Simulation summary

scalar-relativistic r2SCAN run on an isolated pair of neutral Sb and Pt atoms, lowest electronic state found finished: ε_HOMO(R = 0.9 Å) = -5.26 eV, ε_HOMO(R = 1 Å) = -5.61 eV, ε_HOMO(R = 1.1 Å) = -5.21 eV, ε_HOMO(R = 1.2 Å) = -4.47 eV, ε_HOMO(R = 1.3 Å) = -5.21 eV, ε_HOMO(R = 1.4 Å) = -4.71 eV
r2SCAN+rVV10 run on dimerized Si0.5Ge0.5(100)-(2×1) with all dimer atoms singly capped by hydrogen, etch step (*GeH)(*Si)2SiF + HF(g) + H2O(g) → (*GeH)(*Si)SiF2 + *SiH + H2O(g) (HF breaking the Si-Si back bond, with H2O as the proton's relay), 1.22 nm² surface cell, reaction at Si breaking its 2.36 Å bond, initial-state bond distances 1.62 Å (F), 2.35 Å (Si), 2.36 Å (Si) and 2.46 Å (Ge) (remark: one random arrangement of the alloy) finished: Si-F distance at the transition state (a bond that the reaction forms) = 1.66 Å, O-H distance at the transition state (a bond that the reaction forms) = 1.00 Å, Si-H distance at the transition state (a bond that the reaction forms) = 2.06 Å, fluorine–hydrogen separation in the transition state for the bond that breaks = 1.57 Å, oxygen–hydrogen separation in the transition state for the bond that breaks = 1.07 Å, TS bond distance of the Si–Si bond cleaved in the reaction = 3.09 Å
r2SCAN+rVV10 run on α-cristobalite SiO2(101) with 4.9 single silanols per nm², O atom (in C6H18HfMgN3O; bonded to Hf and Mg; accepting an H bond from O) of the adsorbed product of the step Mg-O-H* + Hf(NMe2)4 → Mg-O-Hf(NMe2)3* + HNMe2 (earlier: MgCp2 binds at O-H and loses Cp as CpH, then H2O replaces the grafted group's Cp with OH, releasing CpH), coverage 0.61 per nm² (remark: the product may have lower forms) finished: internuclear distance of the oxygen-hafnium bond = 1.89 Å, internuclear distance of the oxygen-magnesium bond = 1.95 Å, hydrogen-bond distance to the H of the donor O–H group = 1.55 Å, height above the topmost non-hydrogen atom of the adsorbate-free surface = 1.4 Å
r2SCAN-D4//ωB97X-D3(BJ) run on dissociation of NbO2Br into NbO2 and Br in the gas phase (remark: not checked against measurements) finished: bond dissociation energy at 0 K = 4.11 eV